Calculated properties

[rev-vdW-DF2] Nb substituting for one Cu atom at a depth of 1.8 Å in Cu(100): vertical position of Nb above the clean surface's outermost atoms = -1.63 angstrom, shift of Nb from its lattice site = 0.12 angstrom, Nb–Cu nearest-neighbour distance = 2.58 angstrom, net charge on niobium (Bader partitioning) = 0.98 e, maximum host-atom displacement = 0.18 angstrom